near-interfacial V_O in an amorphous Al2O3/SiO2 bilayer, both layers amorphous, d = 2.1 Å from interface 1 into a-Al2O3, local coordination 3 × Al by HISS (remark: one site in one model; shallow levels aren't counted; a lower structure may be missing) -> equilibrium trap charge state with EF at Ev of a-Al2O3 2 e, stable defect charge for the Fermi level at the bottom of the conduction band of amorphous Al2O3 0.00 e